Calculated properties

With GGA-PBE, we obtain for TaAlO4 [C2/m, No. 12] (under biaxial strain of -1.5% in the (001) plane) a theoretical smallest direct gap of 4.410 eV.

With GGA-PBE, we obtain for Cu2Sc [I4/mmm, No. 139] (+1.6% (001) biaxial strain, out-of-plane dimension fixed) a lowest optical phonon at the zone centre (negative if imaginary) of 136.8 cm⁻¹.

With B3LYP, we obtain for cubic AlP a theoretical smallest direct gap of 4.679 eV. As measured, it has a smallest direct gap of 3.6 eV (298 K, at zone centre).

Calculations on NaY2CuS4 [Cmcm] (+0.75% uniaxial strain along [001]) with GGA-PBEsol yield a longest distance from Y to its first shell of neighbours of 2.753 Å and a mean transverse strain of -0.218 %.